| Crystal | Symmetry | Method | Result |
|---|---|---|---|
| Sr2Cu6P3 | P-62m | r²SCAN | CIELAB lightness 68; colour parameter a* 9; b* coordinate in CIELAB colour space -5; CIE 1976 a,b chroma 10 |
| SrFePdP | P4/nmm | r²SCAN | V<sub>zz</sub>(Sr) -6.45 ×10²¹ V/m²; (V<sub>xx</sub> − V<sub>yy</sub>)/V<sub>zz</sub> at the Sr site 0.01; modulus of the strontium nuclear quadrupole coupling e²Qq/h 47.5 MHz; highest pure quadrupole resonance frequency of strontium 7.92 MHz; V<sub>zz</sub>(Fe) 1.47 ×10²¹ V/m²; (V<sub>xx</sub> − V<sub>yy</sub>)/V<sub>zz</sub> at the Fe site 0.73 |
| PtCu<sub>4</sub> | I4/m | r²SCAN | avg. Im ε<sub>inter</sub> for λ from 800 to 2500 nm 27 |
| MnTiO4 | P2/c | r²SCAN+U | VB1–VB2 splitting in the spin channel of the VBM 0.01 eV |